Calculated properties

With hybrid DFT (HSE06), we obtain for an O vacancy near the interface of amorphous Al2O3 on amorphous SiO2 (6.1 Å into the amorphous SiO2 from interface 1, total charge 0, reaction: among the atoms of Si-Si + a free H atom, a step that forms Si-H) (remark: one path at one site in one model; not checked against measurements) an initial-state energy relative to the neutral site and a free H atom of 0.02 eV and a FS energy w.r.t. neutral site + H atom at infinite separation of -3.37 eV.